[HSE] CaTe in #194: calculated least direct gap = 3.44 eV
[HSE] Re2Mo10ThPbSe6S10 in #2: calculated least direct gap = 1.54 eV
[HSE] AgSi2P3 in #44: calculated least direct gap = 0.33 eV
[HSE] Al2PSe in #164: calculated least direct gap = 2.20 eV
[HSE] MgHgSi2As4 in I-4: calculated least direct gap = 1.49 eV, calculated band gap with spin-orbit coupling = 1.42 eV, density = 5.10 g/cm³, energy above competing phases = 7 meV/atom
[HSE] ordered Ge0.5Si0.5O2 in #65: calculated least direct gap = 5.29 eV
[r²SCAN] CsHgScTe3 in Cmcm: calculated least direct gap = 1.07 eV
[HSE] Zn2GeAs2I2 in #115: calculated least direct gap = 1.25 eV